Calculated properties

PET-OMAD-S (machine-learned potential) run on CCdHfSc2 (space group P4/mmm) finished: lowest zone-center optical phonon frequency (negative if imaginary) = 100.5 1/cm
PBEsol run on Al2Ga3P2Sb3 (space group R3m) finished: lowest zone-center optical phonon frequency (negative if imaginary) = 34.86 1/cm